DFT results

CaMgTl₂ (space group Fm3̄m, #225) by GGA-PBEsol -> Voigt–Reuss–Hill shear modulus 21.56 GPa, Hill-averaged Young's modulus 54.85 GPa, single-crystal elastic constant C11 71.84 GPa, single-crystal elastic constant C12 24.22 GPa, single-crystal elastic constant C44 20.18 GPa, VRH Poisson's ratio 0.272
B₂Cl₃I₃ (space group Pm, #6) by PET-OMat-S+D3(BJ) (machine-learned potential) -> Voigt–Reuss–Hill shear modulus 2.28 GPa, Hill-averaged Young's modulus 6.02 GPa, VRH Poisson's ratio 0.322
Ba₃NbSn₂O₉ (space group P3̄m1, #164) by SevenNet-0 (machine-learned potential) -> Voigt–Reuss–Hill shear modulus 69.73 GPa, Hill-averaged Young's modulus 171.3 GPa, single-crystal elastic constant C11 197.6 GPa, single-crystal elastic constant C12 58.81 GPa, single-crystal elastic constant C13 60.09 GPa, single-crystal elastic constant C33 194.1 GPa
V6PtSi (space group Pm-3) by r²SCAN -> Voigt–Reuss–Hill shear modulus 110.8 GPa, Hill-averaged Young's modulus 285.1 GPa, single-crystal elastic constant C11 394.2 GPa, single-crystal elastic constant C12 136.9 GPa, single-crystal elastic constant C44 100.2 GPa, VRH Poisson's ratio 0.287